Computed values

[DFT (r2SCAN)] Pb₃PdBa in #42: mean atomic volume = 30.1 Å^3/atom
[BLYP] Co₃Sc₆As₂P in #5: D(E) averaged from about 0.4 eV below to about 0.4 eV above EF = 0.719 states/eV per atom